Computed values

[GFN1-xTB (tight binding)] Zr3S3Se2Te (P3m1), (0001) plane strained biaxially by -1.6%: density of states within about 0.2 eV of the Fermi level = 0.543 states/eV per atom
[GFN1-xTB (tight binding)] WTi2S2Se4 (P3m1), -3% biaxial strain in the (0001) plane (remark: doubtful: it relaxed to a cell whose proportions differ from the given one's by over 8%): volume = 17.7 Å³ per atom
[PBEsol] MnFe2Pt2Pd5 (P4mm), (001) plane strained biaxially by -1.6%: density of states within about 0.2 eV of the Fermi level = 1.027 states/eV per atom, spin polarisation near the Fermi level = -23.86 %, largest spin moment on one atom = 3.659 μB, mean in-plane stress, positive in tension = -4.132 GPa
[r²SCAN] Na3Zn (Fm-3m) (remark: without LO-TO splitting): highest zone-center phonon frequency = 154 cm⁻¹